At the r²SCAN level, SrZn2PbTeSe3 (Pm) shows a lowest Γ-point phonon frequency excluding acoustic modes (imaginary reported as negative) of 37.98 1/cm.

At the r²SCAN level, KCuH2 (C2/m) (+2% uniaxial strain along [001]) shows a lowest Γ-point phonon frequency excluding acoustic modes (imaginary reported as negative) of 63.23 1/cm, an average high-frequency dielectric constant of 4.070 and an isotropically averaged refractive index n(λ → ∞) of 2.017.

According to GGA-PBEsol, β-tellurium(VI) oxide has a lowest Γ-point phonon frequency excluding acoustic modes (imaginary reported as negative) of 197.6 1/cm, a Tr(κL)/3 at 300 K of 48.80 W/(m·K), a phonon thermal conductivity κph in the plane normal to c at 300 K of 41.65 W/(m·K), a lattice thermal conductivity in the c direction at 300 K of 63.11 W/(m·K) and an isotropic average of the lattice thermal conductivity tensor at 300 K in the absence of isotopic disorder of 50.47 W/(m·K).

According to GGA-PBEsol, YAgGa (P63/mmc) has a lowest Γ-point phonon frequency excluding acoustic modes (imaginary reported as negative) of 45.46 1/cm.